First-principles data

the cubic AuPdZn2(110) surface (Fm-3m) (6.6 Å thick film) was studied in r²SCAN, where its N(E) within ~0.2 eV of E_F equals 0.351 states/eV per atom.

A (11-20) film of CoAg (about 8 Å thick ({110} on the underlying cubic axes), with Rh for the outermost Ag) was studied in LDA, where its N(E) within ~0.2 eV of E_F equals 1.386 states/eV per atom, its spin polarization near the Fermi level equals -74.60 % and its largest atomic spin magnetic moment equals 1.937 μ_B.

Within PBEsol, δ2-molybdenum mononitride is found to have a N(E) within ~0.2 eV of E_F of 0.784 states/eV per atom and a ⟨v_F⟩ of 3.734 10⁵ m/s.

Within PBE, the trigonal CrMnTe2(11-20) surface (P-3m1) (4.2 Å thick film) is found to have a N(E) within ~0.2 eV of E_F of 0.897 states/eV per atom, a spin polarization near the Fermi level of 19.79 % and a largest atomic spin magnetic moment of 3.987 μ_B.

the monoclinic cobalt monogermanide(100) surface (5.7 Å thick film) was studied in PBE, where its N(E) within ~0.2 eV of E_F equals 0.830 states/eV per atom.

Mo (Im-3m) was studied in PBEsol, where its N(E) within ~0.2 eV of E_F equals 0.624 states/eV per atom and its ⟨v_F⟩ equals 7.882 10⁵ m/s.

the body-centered cubic gold(110) surface (9.3 Å thick film) was studied in PW91, where its N(E) within ~0.2 eV of E_F equals 0.315 states/eV per atom.

monoclinic HfPtSe2Te2 (Pm) was studied in LDA, where its N(E) within ~0.2 eV of E_F equals 0.259 states/eV per atom.

the monoclinic Fe4Co(100) surface (C2/m) (10.4 Å thick film) was studied in r²SCAN (remark: doubtful), where its N(E) within ~0.2 eV of E_F equals 1.791 states/eV per atom.

tetragonal CuZr2 (I4/mmm) was studied in PBEsol, where its N(E) within ~0.2 eV of E_F equals 0.619 states/eV per atom and its ⟨v_F⟩ equals 4.089 10⁵ m/s.

the tetragonal Pd4Se(001) surface (P-421c) (5.6 Å thick film) was studied in r²SCAN, where its N(E) within ~0.2 eV of E_F equals 0.803 states/eV per atom.

orthorhombic ordered BaSi1.5Ge0.5 (Imm2) was studied in PBE, where its N(E) within ~0.2 eV of E_F equals 0.303 states/eV per atom.